DFT results

[r2SCAN with HSE06 band edges] tetragonal NaPZn (space group P4/nmm), P-on-Zn antisite defect (PZn) (remark: further charges may be stable): trap level Et − Ev (+3/+2) = 0.31 eV, trap depth Ec − Et (+3/+2) = 1.46 eV, trap level Et − Ev (+2/+1) = 0.39 eV, trap depth Ec − Et (+2/+1) = 1.37 eV, trap level Et − Ev (+1/-1) = 0.51 eV, trap depth Ec − Et (+1/-1) = 1.26 eV
[HSE06] Rb4Zr6CCl18 (space group C2/m), (110) surface, ending in Rb over Cl and Cl, from the bulk band edges: E_vac − E_VBM = 4.80 eV